DFT results

We ran binary-encounter-Bethe (BEB) theory on Hartree-Fock orbitals with an ωB97M-V threshold on gaseous BeI2 (name: beryllium diiodide) (remark: not checked against measurements) and found that its total electron-impact ionization cross section at 70 eV is 12.0 Å², its total electron-impact ionization cross section at 100 eV is 10.9 Å², its total electron-impact ionization cross section at 200 eV is 7.78 Å², its total electron-impact ionization cross section at 500 eV is 4.23 Å² and its total electron-impact ionization cross section at 1000 eV is 2.49 Å².
We ran GGA-PBEsol on rutile TiO2 with 1 Hf for Ti in 8 formula units ((110) film clamped to the lattice of SnO2, space group P1, the ideal rutile cell's axes a ≤ b) (remark: the same calculation in r2SCAN+rVV10 missed its lab check; functionals give different space groups; for one orientation of the dopants; the cell is polar, so this may be a frozen ferroelectric's response; r2SCAN+rVV10 missed a lab check of how strain shifts anatase's soft mode; undoped rutile TiO2 comes out much too soft) and found that its soft-mode frequency ω$_s$ in the a direction is 159 cm^-1, its polar soft-mode frequency ω$_{SM}$ along b is 180 cm^-1, its frequency of the c-polarised soft phonon is 63 cm^-1, its relative contribution of the soft mode to the lattice dielectric constant along a is 0.16, its fraction of the b-axis ionic permittivity due to the soft mode is 0.26 and its Δε$_{soft}$/ε$_{ion}$ along c is 0.26.
When NH$_3$(a) → NH$_2$(a) + H(a) on the Ru(0001) surface with a preadsorbed oxygen density of 11.8 atoms/nm² (periodic surface cell of 1.02 square nanometres) is calculated with r2SCAN+rVV10//rev-vdW-DF2 (remark: the same calculation in rev-vdW-DF2 missed its lab check on clean surfaces' barriers; any barrier to entering the layer is left out), the E$_a$,app (from the gas-phase reactant) is 0.20 eV.
We ran HSE06 on r2SCAN geometries on a Zn atom (bonded to 4 O; 3.31 Å from the defect) at interstitial H (charge -1; as a hydroxyl; nearest metals Zn at 2.5 Å, Ga at 2.5 Å, In at 2.6 Å, Zn at 2.6 Å and Zn at 2.9 Å) in amorphous In-Ga-Zn oxide (In:Ga:Zn = 1:3:6) (remark: such values missed their lab check; a learned potential made the glass; metals trap two of the electrons, and in HSE06 such forms are almost never as stable as charge +1; includes a lasting rearrangement of the glass) and found that its nuclear quadrupole coupling constant C_Q of ⁶⁷Zn is 32.5 MHz.